a learned potential, harmonic, on a structure that the potential relaxed and DFT didn't gives RhNa₉Si₆O₁₈ in R3c, no. 161 a lowest Γ-point optical phonon frequency from a machine-learned potential (negative if imaginary) of 68 cm^-1, a highest Γ-point phonon frequency without LO-TO splitting (machine-learning potential) of 1159 cm^-1, a minimum phonon frequency over cell-doubling q-points with a machine-learned interatomic potential (negative values denote imaginary frequencies) of 77 cm^-1, a most negative phonon frequency (MLIP, 0 if no imaginary modes) of 0 cm^-1, a highest phonon frequency from a machine-learned interatomic potential of 1159 cm^-1 and a MLIP-predicted mean phonon wavenumber of 432 cm^-1. a learned potential, harmonic, on a structure that the potential relaxed and DFT didn't predicts that Ga₁₅Pt₆Sc₂ in Cmcm, no. 63 (element: Sc) has a lowest Γ-point optical phonon frequency from a machine-learned potential (negative if imaginary) of 40 cm^-1, a highest Γ-point phonon frequency without LO-TO splitting (machine-learning potential) of 266 cm^-1, a minimum phonon frequency over cell-doubling q-points with a machine-learned interatomic potential (negative values denote imaginary frequencies) of 23 cm^-1, a most negative phonon frequency (MLIP, 0 if no imaginary modes) of 0 cm^-1, a highest phonon frequency from a machine-learned interatomic potential of 266 cm^-1 and a MLIP-predicted mean phonon wavenumber of 151 cm^-1. a learned potential, harmonic, on a structure that the potential relaxed and DFT didn't predicts that Sn₂Mn₂Ba in I4/mmm, no. 139 has a lowest Γ-point optical phonon frequency from a machine-learned potential (negative if imaginary) of 57 cm^-1, a highest Γ-point phonon frequency without LO-TO splitting (machine-learning potential) of 185 cm^-1, a minimum phonon frequency over cell-doubling q-points with a machine-learned interatomic potential (negative values denote imaginary frequencies) of 47 cm^-1, a most negative phonon frequency (MLIP, 0 if no imaginary modes) of 0 cm^-1, a highest phonon frequency from a machine-learned interatomic potential of 186 cm^-1 and a MLIP-predicted mean phonon wavenumber of 118 cm^-1. a learned potential, harmonic, on a structure that the potential relaxed and DFT didn't gives Zr₈Pb₃Ca₅O₂₄ in Pmc2₁, no. 26 (element: Pb) a lowest Γ-point optical phonon frequency from a machine-learned potential (negative if imaginary) of 32 cm^-1, a highest Γ-point phonon frequency without LO-TO splitting (machine-learning potential) of 799 cm^-1, a minimum phonon frequency over cell-doubling q-points with a machine-learned interatomic potential (negative values denote imaginary frequencies) of 19 cm^-1, a most negative phonon frequency (MLIP, 0 if no imaginary modes) of 0 cm^-1, a highest phonon frequency from a machine-learned interatomic potential of 821 cm^-1 and a MLIP-predicted mean phonon wavenumber of 314 cm^-1. a learned potential, harmonic, on a structure that the potential relaxed and DFT didn't predicts that RePbO₄F in Pcca, no. 54 has a lowest Γ-point optical phonon frequency from a machine-learned potential (negative if imaginary) of -33 cm^-1, a highest Γ-point phonon frequency without LO-TO splitting (machine-learning potential) of 1016 cm^-1, a minimum phonon frequency over cell-doubling q-points with a machine-learned interatomic potential (negative values denote imaginary frequencies) of -20 cm^-1, a most negative phonon frequency (MLIP, 0 if no imaginary modes) of -33 cm^-1 and a highest phonon frequency from a machine-learned interatomic potential of 1017 cm^-1. a learned potential, harmonic, on a structure that the potential relaxed and DFT didn't gives Ni5CuGeSi in P4/mmm (element: Ge) a lowest Γ-point optical phonon frequency from a machine-learned potential (negative if imaginary) of 143 cm^-1, a highest Γ-point phonon frequency without LO-TO splitting (machine-learning potential) of 315 cm^-1, a minimum phonon frequency over cell-doubling q-points with a machine-learned interatomic potential (negative values denote imaginary frequencies) of 75 cm^-1, a most negative phonon frequency (MLIP, 0 if no imaginary modes) of 0 cm^-1, a highest phonon frequency from a machine-learned interatomic potential of 328 cm^-1 and a MLIP-predicted mean phonon wavenumber of 205 cm^-1. a learned potential, harmonic, on a structure that the potential relaxed and DFT didn't gives OsTeSe in P2₁3, no. 198 (element: Te) a lowest Γ-point optical phonon frequency from a machine-learned potential (negative if imaginary) of 110 cm^-1, a highest Γ-point phonon frequency without LO-TO splitting (machine-learning potential) of 244 cm^-1, a minimum phonon frequency over cell-doubling q-points with a machine-learned interatomic potential (negative values denote imaginary frequencies) of 72 cm^-1, a most negative phonon frequency (MLIP, 0 if no imaginary modes) of 0 cm^-1, a highest phonon frequency from a machine-learned interatomic potential of 255 cm^-1 and a MLIP-predicted mean phonon wavenumber of 182 cm^-1. a learned potential, harmonic, on a structure that the potential relaxed and DFT didn't predicts that GaSO₃Cl₂F in P1̄, no. 2 has a lowest Γ-point optical phonon frequency from a machine-learned potential (negative if imaginary) of 29 cm^-1, a highest Γ-point phonon frequency without LO-TO splitting (machine-learning potential) of 1443 cm^-1, a minimum phonon frequency over cell-doubling q-points with a machine-learned interatomic potential (negative values denote imaginary frequencies) of -4 cm^-1 and a highest phonon frequency from a machine-learned interatomic potential of 1453 cm^-1. a learned potential, harmonic, on a structure that the potential relaxed and DFT didn't predicts that GaPO3ClF in P3 has a lowest Γ-point optical phonon frequency from a machine-learned potential (negative if imaginary) of 12 cm^-1, a highest Γ-point phonon frequency without LO-TO splitting (machine-learning potential) of 1149 cm^-1, a minimum phonon frequency over cell-doubling q-points with a machine-learned interatomic potential (negative values denote imaginary frequencies) of -24 cm^-1, a most negative phonon frequency (MLIP, 0 if no imaginary modes) of -24 cm^-1 and a highest phonon frequency from a machine-learned interatomic potential of 1250 cm^-1. a learned potential, harmonic, on a structure that the potential relaxed and DFT didn't predicts that ferrous tantalate in P4₂/mnm, no. 136 has a lowest Γ-point optical phonon frequency from a machine-learned potential (negative if imaginary) of 23 cm^-1, a highest Γ-point phonon frequency without LO-TO splitting (machine-learning potential) of 898 cm^-1, a minimum phonon frequency over cell-doubling q-points with a machine-learned interatomic potential (negative values denote imaginary frequencies) of 11 cm^-1, a most negative phonon frequency (MLIP, 0 if no imaginary modes) of 0 cm^-1, a highest phonon frequency from a machine-learned interatomic potential of 900 cm^-1 and a MLIP-predicted mean phonon wavenumber of 362 cm^-1. a learned potential, harmonic, on a structure that the potential relaxed and DFT didn't predicts that Rh₇Cr₁₂AlO₄₈ in R3, no. 146 has a lowest Γ-point optical phonon frequency from a machine-learned potential (negative if imaginary) of 53 cm^-1, a highest Γ-point phonon frequency without LO-TO splitting (machine-learning potential) of 1039 cm^-1, a minimum phonon frequency over cell-doubling q-points with a machine-learned interatomic potential (negative values denote imaginary frequencies) of 32 cm^-1, a most negative phonon frequency (MLIP, 0 if no imaginary modes) of 0 cm^-1, a highest phonon frequency from a machine-learned interatomic potential of 1040 cm^-1 and a MLIP-predicted mean phonon wavenumber of 430 cm^-1. a learned potential, harmonic, on a structure that the potential relaxed and DFT didn't predicts that hafnium tungstate in P3̄m1, no. 164 has a lowest Γ-point optical phonon frequency from a machine-learned potential (negative if imaginary) of 34 cm^-1, a highest Γ-point phonon frequency without LO-TO splitting (machine-learning potential) of 1061 cm^-1, a minimum phonon frequency over cell-doubling q-points with a machine-learned interatomic potential (negative values denote imaginary frequencies) of -17 cm^-1, a most negative phonon frequency (MLIP, 0 if no imaginary modes) of -17 cm^-1 and a highest phonon frequency from a machine-learned interatomic potential of 1063 cm^-1.